First-principles data

Crystal  Space group  System  Theory  Calculated E_g [eV]
ordered VSe0.5S0.5(100) slab  Pmmn, No. 59  9.6 Å film  DFT-PBEsol  0.0